First-principles data

| formula | system | functional | result |
|---|---|---|---|
| the reactant complex of the gas-phase silylation Ni(acac)2 + Si2H6 → Ni(SiH3)(acac) + SiH3OC(CH3)(CHC(CH3)(O)) | triplet; acac: acetylacetonate | ωB97X-D3(BJ) | Ni-H distance (additional bond between the two reactants) 2.02 Å; Ni-H Mayer bond order (additional bond between the two reactants) 0.15; total Hirshfeld charge on the first reactant's atoms 0.02 e; net spin population on the first reactant's atoms 1.96 |
| gaseous NiH(acac)⁺ | doublet, cation of: (acetylacetonato)hydridonickel | ωB97X-D3(BJ) | Ni-H distance (center to ligand) 1.409 Å; Ni-O distance (center to ligand) 1.794 Å; H-Ni-O angle 91 degrees; O-Ni-O angle 108 degrees |